CaF2 (Fm-3m), La_Ca–Na_Ca, most favourable atomic arrangement for each defect charge / r²SCAN (remark: not checked against measurements) / transition level above valence band (0/-1) 7.87 eV / pressure coefficient of the transition level's height above the valence band (0/-1) 31 meV/GPa / pressure coefficient of the transition level's depth below the conduction band (0/-1) 36 meV/GPa